low-density amorphous InGaZnO4 (4.75 g/cm³), Ga atom (neighbours O at 1.85, 1.85 and 1.88 Å; H at 1.64 Å; nearest metal Ga at 3.03 Å; 1.64 Å from the defect) at an O vacancy holding two H (charge +2; as one H on metal and a hydroxyl; the missing O was bonded to 1 In, 1 Ga and 1 Zn; nearest metals Ga at 1.8 Å, In at 2.1 Å, Zn at 2.6 Å, Ga at 3.1 Å and Zn at 3.8 Å) by HSE06 on r2SCAN geometries (remark: such values missed their lab check; a learned potential made the glass) => ⁷¹Ga quadrupolar coupling constant C_Q 11.1 MHz, quadrupolar asymmetry parameter η_Q 0.64